Simulation summary

crystal & space group & measured & functional & result \\
\hline
LaNi$_{2}$P$_{4}$ & I4/mmm & - & r2SCAN meta-GGA & crystal density 5.42 g/cm3; E$_{compound}$ − E$_{competing}$ phases 45 meV atom⁻¹; cohesive energy of the solid 4.65 eV/atom; density of states at the Fermi level 0.24 per eV per atom \\
Nd$_{2}$Zn$_{6}$Ge$_{3}$ & P$\bar{6}$2m & - & DFT (PBE) & crystal density 7.13 g/cm3; E$_{compound}$ − E$_{competing}$ phases -12 meV atom⁻¹; density of states at the Fermi level 0.15 per eV per atom \\
dicesium cadmium tetrabromide (Cs$_{2}$CdBr$_{4}$) & Pnma & - & r2SCAN+rVV10 & crystal density 4.21 g/cm3; E$_{compound}$ − E$_{competing}$ phases 23 meV atom⁻¹; cohesive energy of the solid 2.89 eV/atom \\
K$_{3}$LaTe$_{6}$ & R$\bar{3}$c & - & r2SCAN+rVV10 & crystal density 4.34 g/cm3; cohesive energy of the solid 3.21 eV/atom \\
Cs4AsI & Pmn21 & - & r2SCAN+rVV10 & crystal density 4.08 g/cm3; cohesive energy of the solid 2.16 eV/atom \\
LiSmO2 & Pnma & LiSmO2 (δ, P21/c): density = 6.64 g/cm³ (powder, from unit cell) & r2SCAN meta-GGA & crystal density 6.61 g/cm3 \\
lithium nickelate (LiNiO$_{2}$) & C2 & LiNiO2 (rhombohedral CsCl2I type, R-3m): density = 4.81 g/cm³ & r2SCAN meta-GGA & crystal density 4.96 g/cm3; E$_{compound}$ − E$_{competing}$ phases 10 meV atom⁻¹; cohesive energy of the solid 4.52 eV/atom \\
Ag2Cu2O3 & I41/amd & - & r2SCAN+rVV10 & crystal density 7.13 g/cm3; E$_{compound}$ − E$_{competing}$ phases 17 meV atom⁻¹; cohesive energy of the solid 3.83 eV/atom \\
KBeP & P6$_{3}$/mmc & - & r2SCAN+rVV10 & crystal density 2.13 g/cm3; E$_{compound}$ − E$_{competing}$ phases 25 meV atom⁻¹; cohesive energy of the solid 3.35 eV/atom \\
Sr2Co2O5 & Pnma & - & r2SCAN+U & crystal density 5.17 g/cm3; E$_{compound}$ − E$_{competing}$ phases 1 meV atom⁻¹ \\
CsGaSe$_{2}$ & C2/c & - & r2SCAN meta-GGA & crystal density 4.28 g/cm3; E$_{compound}$ − E$_{competing}$ phases 13 meV atom⁻¹; cohesive energy of the solid 3.31 eV/atom \\
RbVCl3 & P63/mmc & - & PBE+U & crystal density 2.90 g/cm3 \\
MnSbF$_{8}$ & P2$_{1}$ & - & r2SCAN meta-GGA & crystal density 3.55 g/cm3; E$_{compound}$ − E$_{competing}$ phases 23 meV atom⁻¹; cohesive energy of the solid 3.83 eV/atom \\
SrYbGa$_{4}$ & P6/mmm & - & r2SCAN meta-GGA & crystal density 6.36 g/cm3; E$_{compound}$ − E$_{competing}$ phases 28 meV atom⁻¹; cohesive energy of the solid 3.14 eV/atom; density of states at the Fermi level 1.01 per eV per atom \\
rock-salt CsBr & Fm-3m & CsBr (Pm-3m): density = 4.43 g/cm³ (initial density of shock specimen), cohesive energy = 143.4 kcal/mol (298 K) & DFT (PBE) & crystal density 3.50 g/cm3; E$_{compound}$ − E$_{competing}$ phases -1147 meV atom⁻¹; cohesive energy of the solid 2.86 eV/atom \\
BeBrF & P2$_{1}$/c & - & r2SCAN+rVV10 & crystal density 2.93 g/cm3; E$_{compound}$ − E$_{competing}$ phases 22 meV atom⁻¹; cohesive energy of the solid 4.39 eV/atom \\